* ZrPtGe2 (space group Pmn21), +4.5% shear strain between [010] and [100]: WC density of states within about 0.2 eV of the Fermi energy 0.408 states/eV per atom